DFT results

Crystal	Symmetry	System	Method	Remark	Result
GeBi2Sb2Te7	P-3m1, no. 164	+3% uniaxial strain parallel to [11-20]	HSE06@PBE	doubtful: the step to a band edge, which was taken from another method's bands, may not hold here	theoretical energy band gap 0.28 eV
Pd5CuSn6	P-3m1, no. 164	-	SevenNet-l3i5 (machine-learned potential)	-	B0 90 GPa
Si2C3	I-4m2, no. 119	-1.2% uniaxial strain parallel to [001]	GFN1-xTB (tight binding)	doubtful	hole effective mass mh* harmonically averaged over directions 0.943 m0
HfTi2SiO8	Pmmm, no. 47	-	GGA-PBE	-	electron effective mass m* 0.86 m0
Y2ScInN4	I4/mmm, no. 139	+1% isotropic strain within the (110) plane	PET-OMAD-S+D3(BJ) (machine-learned potential)	without LO-TO splitting	maximum zone-center phonon frequency (no LO-TO splitting) 517 cm⁻¹
Ga2TeSe	Cm, no. 8	+4.5% shear, axes [100] and [010]	LDA+SOC	-	near-Fermi-level density of states (DOS, window half-width ≈ 0.2 eV) 0.025 states/eV per atom
CuZr	Cmcm, no. 63	-	GGA-PBE	-	theoretical energy band gap 0.00 eV
W2S3Se	P3m1, no. 156	-1.2% isotropic strain within the (0001) plane	PBE+D3(BJ)	without LO-TO splitting	maximum zone-center phonon frequency (no LO-TO splitting) 436 cm⁻¹
PdNi3GeSi	Pmma	-	GGA-PBE	-	cell parameter a 5.007 Å; unit cell dimension b 3.699 Å; c lattice constant 8.176 Å; density ρ 8.404 g/cc; nearest-neighbor distance averaged over all atoms 2.394 Å
ZnPt3	P4/mmm, no. 123	using the FePt3 cell parameters	GGA-PBEsol	-	near-Fermi-level density of states (DOS, window half-width ≈ 0.4 eV) 0.752 states/eV per atom
ScAl3N4	P-43m	on the lattice of GaAl3N4	GW (G0W0@PBE)	-	theoretical min. direct gap 4.888 eV
Hg2PbP2	P-4m2, no. 115	-	PET-MAD-S 1.6 (machine-learned potential)	-	c44 9.60 GPa
HfTaNb2C4	C2/m, no. 12	-2% isotropic strain within the (001) plane	MACE-MPA-0 (machine-learned potential)	-	E(ε) − E(0) 20.70 meV atom⁻¹; avg. in-plane stress (+ = tension) -14.74 GPa
Ag3CuIn8	C222, no. 21	-	GGA-PBE	-	heat of formation -0.03 eV per atom
Li5SbO5	C2/m, no. 12	uniaxial ε_[001] = +3%, ε⊥ = 0	GLLB-SC	doubtful	hole effective mass mh* harmonically averaged over directions 1.753 m0
Zr3Sn3N8	R3, no. 146	-	PET-OMAD-S (machine-learned potential)	-	c11 137.7 GPa; c12 69.53 GPa; c13 63.16 GPa; c33 157.0 GPa; c44 20.25 GPa